{"formula": "copper(I) tetracyanoborate", "sg": "P-43m", "case": "point defect Nb_{Cu}, 1/4 substitution", "xc": "r2SCAN+D3(BJ)", "substitution energy E_sub [eV]": 1.24}
{"formula": "Ga1 Mn1 Ni1 Pd1", "sg": "I-4m2", "case": "(100) facet, 5.7 Å thick film", "xc": "HISS", "remark": "doubtful: it includes the strain energy of another functional's geometry", "surface energy [J/m²]": 1.57}
{"formula": "SrCaMg4O6", "sg": "C2/m", "xc": "SevenNet-l3i5 (machine-learned potential)", "V/N [Å³ per atom]": 12.2}
{"formula": "In2 Te1", "sg": "P-3m1", "xc": "HSE06", "remark": "doubtful", "electronic density of states near the Fermi level (within about 0.4 eV) [states/eV per atom]": 0.230}
{"formula": "Mo3 S4 Se4 Ta1", "case": "point defect P_{S} (site 2 of 4) in a sheet, 1/12 substitution", "xc": "vdW-DF-C09", "electronic density of states near the Fermi level (within about 0.4 eV) [states/eV per atom]": 0.380}
{"formula": "Sc3RhPt3", "sg": "R-3", "case": "Fe substituting for Rh (14-fold site), 1 in 4", "xc": "HSE06", "substitution energy E_sub [eV]": 0.95}
{"formula": "Ni3Sn-type Ti3In", "case": "point defect Mo_{Ti}, 1/18 substitution", "xc": "r2SCAN", "lattice parameter a [Å]": 5.919, "c-axis length [Å]": 4.754, "average of the 12 shortest interatomic distances from the doping site [Å]": 2.927, "relative change in mean atomic volume [%]": -0.636}
{"formula": "Al4 Ca2 Pd1 Pt3", "sg": "P-4m2", "case": "point defect Al_{Pd} (q = 0), 40-atom supercell, elemental reference states", "xc": "HSE06", "remark": "doubtful: it includes the strain energy of another functional's geometry", "formation enthalpy [eV]": 1.78}
{"formula": "Ca4RhPd3", "sg": "P4/mmm", "case": "neutral Rh vacancy, 32-atom cell", "xc": "HSE06", "electronic density of states near the Fermi level (within about 0.4 eV) [states/eV per atom]": 0.303}
{"formula": "Ag2 Ca1 Ga1", "sg": "R-3m", "case": "(10-10) facet, 7.8 Å thick film", "xc": "r2SCAN", "electron work function [eV]": 3.59}
{"formula": "ordered InSbS1.5Te1.5", "sg": "R3m", "xc": "PET-OMAD-S+D3(BJ) (machine-learned potential)", "C44 [GPa]": 22.80, "ν_VRH": 0.311}
{"formula": "Cu1 Nb3 Ru4", "sg": "I4/mmm", "xc": "PET-MAD-S 1.6 (machine-learned potential)", "remark": "without LO-TO splitting", "top zone-centre optical mode [cm⁻¹]": 257}
{"formula": "Cs2 H6 Si1", "sg": "Fm-3m", "case": "point defect Ga_{Si}, 1/8 substitution", "xc": "r2SCAN", "remark": "doubtful", "substitution energy E_sub [eV]": 2.67}
{"formula": "Pd3AuTe8", "sg": "C2/m", "case": "Cu substituting for Au, 1 in 4", "xc": "r2SCAN", "substitution energy E_sub [eV]": 0.12}
{"formula": "Ag3PO4", "sg": "R3c", "xc": "HSE12s", "computed band gap [eV]": 2.32}
{"formula": "Co3 Mo2 Rh3", "sg": "P-6m2", "case": "point defect Co_{Mo} (q = 0) (site 2 of 2), 24 atoms/cell", "xc": "SOGGA", "electronic density of states near the Fermi level (within about 0.4 eV) [states/eV per atom]": 0.932, "spin polarisation in the vicinity of the Fermi level [%]": -16.78, "total spin moment per cell [Bohr magnetons]": 11.34, "largest local spin magnetic moment μ_spin [Bohr magnetons]": 1.944}